DFT-r2SCAN run on V_O filled by one H in amorphous In-W-O, In:W = 5:1, mean over sites (remark: a learned potential made the glass; not checked against measurements; leaves out levels buried in the valence band, so may be too shallow; some of its traps are shallow in r2SCAN, and may ionise in a larger cell) finished: filled KS defect level referenced to the conduction-band minimum, charge -1 = -0.66 eV